DFT results

Formula & Symmetry & System & Method & Result \\
\hline
AgAl & No. 166 & Sn$_\text{Al}$ (next to 3 Ag and 9 Al), 1 out of 16 & r2SCAN & substitution energy 0.89 eV \\
Mg$_4$CuO$_5$ & No. 139 & (110) face, film 8.4 angstroms in thickness & r2SCAN & magnetic moment 0.10 μB per atom \\